Simulation summary

LDA+SOC gives a substitutional Lu impurity at the U site (Lu_U) in UFeC2 (P4/nmm) (site fraction 1/8) (remark: doubtful: it includes the strain energy of another functional's geometry) a substitution energy of -0.47 eV.
LDA gives a substitutional In impurity at the Pb site (In_Pb) (site 4 of 4) in MgPb4S2Se3 (Cm) (site fraction 1/12) (remark: doubtful: it includes the strain energy of another functional's geometry) a substitution energy of 0.38 eV.
LDA gives a substitutional Si impurity at the N site (Si_N) (site 3 of 7) in Y3Sc4N7 (Imm2) (site fraction 1/14) (remark: doubtful: it includes the strain energy of another functional's geometry) a substitution energy of 6.00 eV.
HSE06 predicts that a substitutional Au impurity at the Ag site (Au_Ag) (4-fold site) in CaAg5F8 (I-4) (site fraction 1/10) (remark: doubtful: the cell isn't fully relaxed) has a substitution energy of -0.44 eV.
PBEsol gives a substitutional Sn impurity at the Sb site (Sn_Sb) in Hf5GaSb3 (P63/mcm) (site fraction 1/12) a substitution energy of 0.04 eV.
HSE06 gives a substitutional Cd impurity at the In site (Cd_In) (next to 2 Sb and 2 Te) in AgIn3Sb2Te2 (P-4m2) (site fraction 1/12) a substitution energy of 0.59 eV.
HSE06 gives a substitutional Ge impurity at the Al site (Ge_Al) (5-fold site) in CaPt4Al6 (P-6m2) (site fraction 1/18) a substitution energy of 0.92 eV.
r2SCAN gives a substitutional Li impurity at the Cd site (Li_Cd) in CdAs2 (cadmium diarsenide) (I4122) (site fraction 1/8) a substitution energy of -0.08 eV.
r2SCAN+D3(BJ)-ATM gives a substitutional As impurity at the S site (As_S) in WSTe (F-43m) (site fraction 1/16) (remark: doubtful: the cells may differ in a second way, such as a distortion that only some of them made, so their differences needn't come from the stated change) a substitution energy of 1.36 eV.
TM gives a substitutional Mo impurity at the Si site (Mo_Si) in hexagonal tungsten disilicide (site fraction 1/18) (remark: doubtful: it includes the strain energy of another functional's geometry) a substitution energy of 2.74 eV.
HSE06 predicts that a substitutional Ir impurity at the Y site (Ir_Y) in AlB2-type yttrium diboride (site fraction 1/8) has a substitution energy of 1.30 eV.
optB88-vdW predicts that a substitutional Te impurity at the As site (Te_As) in B4P2AsSb (P-4m2) (site fraction 1/8) (remark: doubtful: it includes the strain energy of another functional's geometry) has a substitution energy of 2.59 eV.